## MnIr₂B (#187)
r2SCAN meta-GGA results
volume: 12.5 Å³/atom

## Fe₄Os (#69)
OFR2 results
volume: 12.1 Å³/atom

## MgNb2N4 (Ima2)
r²SCAN+rVV10 results
volume: 12.3 Å³/atom

## Ga₂VO₄ (#74)
r²SCAN+U results
volume: 10.4 Å³/atom

## FeIn₂SiSe₆ (#15)
r²SCAN+rVV10 results
volume: 27.1 Å³/atom

## Ni₂Sb₂Se₅ (#139)
r²SCAN+rVV10 results
volume: 21.4 Å³/atom

## Na₄Mn₂Sc₃RhO₁₀ (#156)
HSE06 hybrid DFT results
volume: 11.7 Å³/atom

## Cu4Sc4O9 (P21/m)
r²SCAN+U results
volume: 12.2 Å³/atom

## HgS₂ (#113)
r²SCAN+rVV10 results
volume: 22.4 Å³/atom

## Mg2Ga2O5 (C2)
r2SCAN meta-GGA results
volume: 9.9 Å³/atom

## CuCdNb₄Br₄F₂₄ (#2)
rev-vdW-DF2 results
volume: 17.0 Å³/atom

## Co₂RhSi (#62)
r2SCAN meta-GGA results
volume: 11.8 Å³/atom